Calculated properties

* tetragonal CaCu2O2 (I4_1/amd, no. 141): BSE on r2SCAN oxygen K-edge XANES linear dichroic signal 1.73 Mb, redshift of the first oxygen K-edge peak from the conduction band onset by the Bethe-Salpeter equation -0.5 eV
* HoZnAsO (P4/nmm): BSE on r2SCAN oxygen K-edge XANES linear dichroic signal 0.78 Mb, redshift of the first oxygen K-edge peak from the conduction band onset by the Bethe-Salpeter equation -0.5 eV
* hexagonal Ba4Nd4Zn3PtO15 (P6_3mc, no. 186): BSE on r2SCAN oxygen K-edge XANES linear dichroic signal 0.90 Mb, redshift of the first oxygen K-edge peak from the conduction band onset by the Bethe-Salpeter equation -0.5 eV
* triclinic CdP4O11 (P-1, no. 2): BSE on r2SCAN oxygen K-edge XANES linear dichroic signal 3.67 Mb, redshift of the first oxygen K-edge peak from the conduction band onset by the Bethe-Salpeter equation 0.8 eV
* tetragonal HoAsO4 (I4_1/amd, no. 141): BSE on r2SCAN oxygen K-edge XANES linear dichroic signal 2.38 Mb, redshift of the first oxygen K-edge peak from the conduction band onset by the Bethe-Salpeter equation 2.1 eV
* zircon-type ThSiO4: BSE on r2SCAN oxygen K-edge XANES linear dichroic signal 0.86 Mb, redshift of the first oxygen K-edge peak from the conduction band onset by the Bethe-Salpeter equation 1.4 eV
* β-Zn3(PO4)2 (P21/c): BSE on r2SCAN oxygen K-edge XANES linear dichroic signal 1.58 Mb, redshift of the first oxygen K-edge peak from the conduction band onset by the Bethe-Salpeter equation -2.5 eV
* YInO3 (Pnma): BSE on r2SCAN oxygen K-edge XANES linear dichroic signal 2.03 Mb, redshift of the first oxygen K-edge peak from the conduction band onset by the Bethe-Salpeter equation -1.2 eV
* orthorhombic CsVO3 (Pbcm, no. 57): BSE on r2SCAN oxygen K-edge XANES linear dichroic signal 2.33 Mb, redshift of the first oxygen K-edge peak from the conduction band onset by the Bethe-Salpeter equation 1.8 eV
* orthorhombic Mg3Nb2O8 (Cmce, no. 64): BSE on r2SCAN oxygen K-edge XANES linear dichroic signal 2.39 Mb, redshift of the first oxygen K-edge peak from the conduction band onset by the Bethe-Salpeter equation 3.1 eV
* Sr3DyRhO6 (R-3c): BSE on r2SCAN oxygen K-edge XANES linear dichroic signal 0.65 Mb, redshift of the first oxygen K-edge peak from the conduction band onset by the Bethe-Salpeter equation 2.2 eV
* monoclinic K2MoO4 (C2/m, no. 12): BSE on r2SCAN oxygen K-edge XANES linear dichroic signal 2.98 Mb, redshift of the first oxygen K-edge peak from the conduction band onset by the Bethe-Salpeter equation 3.9 eV